Formula  Space group  Functional  Remark  E_form [eV per atom]
Sr3BaS4  Pm-3m  mBEEF  -  -2.40
Au4CuGa  Cmmm, orthorhombic  HSE06  doubtful: it includes the strain energy of another functional's geometry  -0.11
ordered BaS0.2Se0.8  Immm, orthorhombic  optPBE-vdW  -  -2.21
Y3Ni2Au  P4/mmm  SCAN  doubtful: it includes the strain energy of another functional's geometry  -0.62
Mg2Y6Ga3Si  I4mm, tetragonal  LDA  -  -0.47
Ga3N2P  P31m, trigonal  PET-OMat-S (machine-learned potential)  -  -0.30
CaInGe  C2/m  PBEsol  -  -0.49
V2Se5  P21/m, monoclinic  r2SCAN  doubtful: it includes the strain energy of another functional's geometry  -0.51